With MACE-MPA-0 (machine-learned potential), we obtain for gold replacing silver in rock-salt AgCl (Fm-3m, #225) (1/16 substitution) a substitution energy E_sub of 0.88 eV.
With DFT-PBEsol, we obtain for a (010)-oriented surface of potassium yttrium silver oxide (KY2AgO4) (C2/m, #12) (film 8.6 angstroms in thickness) a CBM depth below vacuum of 1.83 eV.
With PET-OMat-S (machine-learned potential), we obtain for Ga2In3P2As3 (R3m, #160) an E_form of -0.24 eV per atom.
Calculations on fluorite-type Al2Pt (111) (Fm-3m, #225) (film 17.0 angstroms in thickness) with RPBE (remark: doubtful: it includes the strain energy of another functional's geometry) yield a surface formation energy of 1.10 J m-2.
Calculations on yttrium scandium chloride (YScCl2) (P2/m, #10) with PBE+D3(BJ) yield an average interlayer spacing of 9.096 Å.
Calculations on a (11-20)-oriented surface of lanthanum lutetium oxide (LaLuO3) (P3m1, #156) (film 5.6 angstroms in thickness) with SevenNet-l3i5 (machine-learned potential) yield a surface formation energy of 1.03 J m-2.
Calculations on intermetallic Cu3Sn (0001) (P6_3/mmc, #194) (film 8.5 angstroms in thickness) with DFT-r2SCAN yield a nearest-neighbor distance averaged over all atoms of 2.605 Å, a film thickness measured between the outermost atomic centers of 6.763 Å and a shortest nearest-neighbor distance of 2.551 Å.
With DFT-PBEsol, we obtain for Ge substituting for Ga (next to 2 P and 2 Sb) in Ga2AlP2Sb (Imm2) (under -2.25% of biaxial strain in the (001) plane ({001} on the underlying tetragonal axes), 1 in 10) a unit-cell parameter a of 3.920 Å, a cell parameter along the b axis of 3.922 Å, a lattice parameter c of 17.49 Å, an avg. dopant–NN distance (4 neighbors) of 2.506 Å and a volume change per atom of 0.506 %.